Computed values

[BLYP] AlMo3 (R-3m): density of states N(E) averaged over approximately E_F ± 0.2 eV = 0.838 states/eV per atom, average Fermi velocity = 4.340 10⁵ m/s
[PET-MAD-S 1.6+D3(BJ) (machine-learned potential)] Pb2HfTiO6 (I4/m), -0.8% biaxial strain in the (001) plane: strain energy per atom = 1.526 meV per atom, average in-plane normal stress (+ tensile, − compressive) = -2.395 GPa
[LDA] SiC (P-6m2): density of states N(E) averaged over approximately E_F ± 0.2 eV = 0.284 states/eV per atom, average Fermi velocity = 10.77 10⁵ m/s, E − E(Pmma) = 823.0 meV per atom
[MS2] VMo3Se8 (Pmm2, no. 25), [001]–[010] shear strain: +4.5%: density of states N(E) averaged over approximately E_F ± 0.4 eV = 0.268 states/eV per atom
[HSE06@PBE] CdZnS2 (P3m1): calculated E_gap = 2.4 eV
[HSE06@PBE] Mo2AlNaO8 (P2, no. 3): calculated min. direct gap = 4.204 eV [lab value: Mo2AlNaO8 (monoclinic, C2/c): optical gap = 4.5 eV (ceramic, diffuse reflectance)]
[PBE] Hg4ZnTe5 (I-4m2): cell length a = 4.646 angstrom, unit cell dimension c = 32.84 angstrom, density ρ = 7.054 g/cm3, nearest-neighbor distance averaged over all atoms = 2.830 angstrom, d_min(Zn–first shell) = 2.726 angstrom, d_max from Zn to its first coordination shell = 2.726 angstrom
[r2SCAN] VPtS4 (P2/m), on the lattice of TaPtS4: density of states N(E) averaged over approximately E_F ± 0.2 eV = 0.411 states/eV per atom, spin polarization ratio near the Fermi energy = 72.28 %, maximum site-projected spin moment = 1.186 μ_B
[PET-OMat-S (machine-learned potential)] TaSbO5 (Pm): VRH shear modulus G = 66.00 GPa, polycrystalline Young's modulus (Hill) = 176.0 GPa, VRH Poisson's ratio = 0.334, polycrystalline P-wave velocity = 6.413 km s⁻¹, shear sound speed (polycrystalline) = 3.205 km s⁻¹, θ_D from elastic constants = 442.8 K
[PBEsol] Sn2CuAu5 (Pmm2, no. 25) (remark: doubtful: it includes the strain energy of another functional's geometry): enthalpy of formation = 0.0 eV/atom
[PET-OMAD-S (machine-learned potential)] SnTaSr2O6 (P4/mmm, no. 123): volume per atom = 13 A^3/atom
[SCAN] Al2Ti4CN (P-3m1, no. 164), +2.25% (0001) biaxial strain, out-of-plane dimension fixed: density of states N(E) averaged over approximately E_F ± 0.2 eV = 0.422 states/eV per atom
[MACE-MPA-0 (machine-learned potential)] Cs6OBr4 (R-3c, no. 167): volume per atom = 45 A^3/atom
[PBE] InSbTe3, two-dimensional (2D) nanosheet, biaxial in-plane strain ε = -1%: calculated E_gap = 0.2 eV
[revTPSS] NiNbSi (F-43m, no. 216): volume per atom = 15 A^3/atom
[PBEsol] Cd2CaP2 (P-3m1, no. 164), (0001) in-plane biaxial strain of +2%: strain energy per atom = 7.102 meV per atom, average in-plane normal stress (+ tensile, − compressive) = 2.716 GPa